First-principles data

The etch step (*Si)2(*SiH)SiF + H2O(g) → (*Si)2SiF(OH) + *SiH2 (H2O breaking the Si-Si dimer bond) on Si(100)-(2×1) surface with every surface dimer terminated by one H per atom (1.18 nm² cell) was studied in RPBE//r2SCAN+rVV10 (remark: r2SCAN+rVV10 missed its lab check on barriers), where its forward activation barrier starting from the adsorbed reactant equals 1.26 eV, its relative energy of the transition state, with the separated reactants as zero equals 1.30 eV, its reverse activation barrier, E_a,rev equals 1.76 eV and its overall energy barrier (largest energy rise from any state to any later state) equals 1.30 eV.
Within r2SCAN+rVV10, the reaction O-SiH(NMe2)2* + O3 → O-Si(NMe2)2(OOOH)* (oxidant's insertion; following O-H* + SiH(NMe2)3 → O-SiH(NMe2)2* + HNMe2; the grafted Si is bonded to one O of the surface) on OH-terminated α-cristobalite SiO2(101), 4.9 single SiOH/nm² (1.63 nm² cell) (remark: not checked against measurements; one determinant describes ozone poorly) is found to have a surface reaction barrier from the adsorbed reactant, E_act of 0.44 eV, a ΔE‡ measured from the infinitely separated reactants of -0.21 eV and a barrier for the reverse reaction of 3.61 eV.